At the HSE06 level, intermetallic AgCu₂ (Fd-3m) shows a DOS near EF (about ±0.4 eV) of 0.232 states/eV per atom.
According to HSE06, a substitutional tantalum impurity in Al (6.25% Ta-doped) has a DOS near EF (about ±0.4 eV) of 0.392 states/eV per atom.
According to BEEF-vdW, an iodine-on-tellurium substitution (5-fold site) in lanthanum telluride (La₄Te₇) (Cmm2) (1 in every 21 substituted) has a DOS near EF (about ±0.4 eV) of 0.232 states/eV per atom.
According to HSE06, an arsenic-on-selenium substitution (site 3 of 4) in NbS₂Se₂W (P3m1) (1 in every 16 substituted) (remark: doubtful: the cells may differ in a second way, such as a distortion that only some of them made, so their differences needn't come from the stated change) has a DOS near EF (about ±0.4 eV) of 0.295 states/eV per atom.